First-principles data

GGA-PBEsol gives MnFe3Pt2Ni2 (space group Pmmm) a lattice constant a of 3.558 Å, a lattice constant b of 3.715 Å and a lattice constant c of 7.482 Å.
GGA-PBE gives GeSb2Se4 (space group R-3m) a lattice constant a of 4.011 Å, a lattice constant c of 37.60 Å, a density of 6.011 g/cm³, a mean distance to the nearest neighbour of 2.799 Å and a shortest distance between two atoms of 2.760 Å.
PBE+D3(BJ) predicts that triclinic Re3Se4Cl (space group #2) has a lattice constant a of 6.575 Å, a lattice constant b of 6.620 Å, a lattice constant c of 8.783 Å, a density of 8.658 g/cm³, a mean distance to the nearest neighbour of 2.483 Å and a mean spacing of the layers of 8.036 Å.
GGA-PBEsol predicts that cubic Mg3NF3 (space group #221) has a lattice constant a of 4.215 Å. Measurements on it find a = 4.216 Å (cubic, powder X-ray diffraction).
GGA-PBEsol predicts that CdZn5O6 (space group R3) has a lattice constant a of 5.717 Å and a lattice constant c of 15.89 Å.
GGA-PBEsol predicts that Li2CdSn (space group Fm-3m) has a lattice constant a of 6.620 Å, a density of 5.610 g/cm³, a mean distance to the nearest neighbour of 2.866 Å and a mean distance from Sn to its 8 nearest neighbours of 2.866 Å.
GGA-PBEsol predicts that Si2CGe (space group Pmn21) has a lattice constant a of 3.381 Å, a lattice constant b of 7.146 Å and a lattice constant c of 4.867 Å.
r²SCAN gives S-site P in tetragonal PtS (space group #131) (6.25% P substitution) a lattice constant a of 3.488 Å, a lattice constant c of 6.147 Å, a mean distance from the doped site to its 4 nearest neighbours of 2.295 Å and a change in volume per atom of 0.107 %.